formula; space group; functional; result
Cr2ScYSi2C; #8; r2SCAN; "partial DOS of Y 4d states at EF per eV and Y atom 0.40; partial DOS of Sc 3d states at EF per eV and Sc atom 0.51; partial DOS of Cr 3d states at EF per eV and Cr atom 0.61; partial DOS of Si 3p states at EF per eV and Si atom 0.10; partial DOS of C 2p states at EF per eV and C atom 0.054"
Au3PdHf2; #99; r2SCAN; atomic volume 17.9 Å³ per atom
HgPbRbBr5; #15; r2SCAN+rVV10; "Hg–Br nearest-neighbor distance 2.62 Å; Pb–Br nearest-neighbor distance 2.92 Å; Rb–Br nearest-neighbor distance 3.35 Å"
Ga3Pt2Sc2Si; #8; r2SCAN; "Pt–Si nearest-neighbor distance 2.45 Å; Ga–Si nearest-neighbor distance 2.53 Å; Pt–Ga nearest-neighbor distance 2.55 Å; Sc–Pt nearest-neighbor distance 2.76 Å"
NbSe2Br2; C2/m; r2SCAN+rVV10; "slope of Eg versus pressure -148 meV/GPa; calculated dE_g/d ln V 3.27 eV; calculated volume deformation potential of the minimum direct band gap 2.80 eV; bulk modulus (K) 22.0 GPa"
Rb2TlMoBr6; Pmmn; r2SCAN+U+rVV10; "electric field gradient Vzz at Mo -0.024 ×10²¹ V/m²; asymmetry parameter η of the Mo EFG tensor 0.70; Mo NQCC (absolute value) 0.013 MHz; Mo NQR frequency ν_NQR (highest line) 0.004 MHz"
PdCs3Cl5; #127; HSE06; "calculated minimum direct energy gap 3.51 eV; calculated Eg (with SOC) 3.41 eV"
CuBaLiF6; #149; r2SCAN; "electric field gradient Vzz at Li 0.014 ×10²¹ V/m²; asymmetry parameter η of the Li EFG tensor 0.00; Li NQCC (absolute value) 0.013 MHz; Li NQR frequency ν_NQR (highest line) 0.007 MHz; electric field gradient Vzz at Ba -10.6 ×10²¹ V/m²; asymmetry parameter η of the Ba EFG tensor 0.00"
NiY3B7; #63; r2SCAN; "average net Bader charge per Y atom 1.61 e; average net Bader charge per Ni atom 0.15 e; average net Bader charge per B atom -0.71 e"
ScSnF7; P21/c; r2SCAN; "energy above hull (E_hull) 0.0 meV per atom; cohesive energy of the solid 4.88 eV atom⁻¹; crystallographic density Dx 4.20 g/cm3; E_form (SOC) -3.380 eV atom⁻¹"
Mg2Gd3Sb3O14; #166; r2SCAN; "Gd 5d orbital occupancy per atom 1.1; band center ε_5d − E_VBM of occupied Gd states -2.37 eV; Gd 4f orbital occupancy per atom 7.1; band center ε_4f − E_VBM of occupied Gd states -2.28 eV; Sb 5s orbital occupancy per atom 0.7; band center ε_5s − E_VBM of occupied Sb states -7.97 eV"
GaIn2Pd4La; #166; r2SCAN; "average volume of lanthanum atoms by Bader partitioning 22.9 Å^3; average volume of palladium atoms by Bader partitioning 20.8 Å^3; average volume of indium atoms by Bader partitioning 18.5 Å^3; average volume of gallium atoms by Bader partitioning 12.8 Å^3"